{"compound": "AgGaPt2", "space_group": "P4/mmm", "method": "PBEsol", "remark": "without LO-TO splitting", "top optical phonon [cm⁻¹]": 226}
{"compound": "Hg2PbSSeTe", "space_group": "P21", "method": "r²SCAN", "remark": "without LO-TO splitting", "top optical phonon [cm⁻¹]": 263}
{"compound": "MgSb4Si2Zn", "space_group": "I-4", "method": "PET-MAD-S 1.6 (machine-learned potential)", "remark": "without LO-TO splitting", "top optical phonon [cm⁻¹]": 340}
{"compound": "Ge3PtSr", "space_group": "I4mm", "system": "at 5 GPa", "method": "HSE06", "remark": "without LO-TO splitting", "top optical phonon [cm⁻¹]": 246}
{"compound": "CdFePt2", "space_group": "P4/mmm", "method": "r²SCAN", "remark": "without LO-TO splitting", "top optical phonon [cm⁻¹]": 234}
{"compound": "GaSF", "space_group": "R3m", "method": "BEEF-vdW", "remark": "without LO-TO splitting", "top optical phonon [cm⁻¹]": 610}
{"compound": "Cd3MgTe4", "space_group": "P-43m", "method": "PBEsol", "remark": "without LO-TO splitting", "top optical phonon [cm⁻¹]": 245}
{"compound": "Ga4NAs2Sb", "space_group": "I-42m", "method": "PBEsol", "remark": "without LO-TO splitting", "top optical phonon [cm⁻¹]": 522}
{"compound": "Ge2HfNb", "space_group": "Imm2", "method": "PET-OMat-S (machine-learned potential)", "remark": "without LO-TO splitting", "top optical phonon [cm⁻¹]": 262}
{"compound": "Ga2Al4P3As3", "space_group": "P3m1", "method": "r²SCAN", "remark": "without LO-TO splitting", "top optical phonon [cm⁻¹]": 462}
{"compound": "Cd2O6PY", "space_group": "R-3", "method": "r²SCAN", "remark": "without LO-TO splitting", "top optical phonon [cm⁻¹]": 802}
{"compound": "CNH6F", "space_group": "R3m", "system": "+1.5% biaxial strain in the (0001) plane, other dimensions held", "method": "rVV10", "remark": "without LO-TO splitting", "top optical phonon [cm⁻¹]": 3047}
{"compound": "As4Be2GeSn", "space_group": "I-4", "method": "PET-OMat-S (machine-learned potential)", "remark": "without LO-TO splitting", "top optical phonon [cm⁻¹]": 532}
{"compound": "KRbPdO2", "space_group": "C2/m", "method": "r²SCAN", "remark": "without LO-TO splitting", "top optical phonon [cm⁻¹]": 524}
{"compound": "MoAl4", "space_group": "I4/m", "method": "HSE06", "remark": "without LO-TO splitting", "top optical phonon [cm⁻¹]": 388}
{"compound": "Al3As2BP2", "space_group": "Pmm2", "method": "PBEsol", "remark": "without LO-TO splitting", "top optical phonon [cm⁻¹]": 599}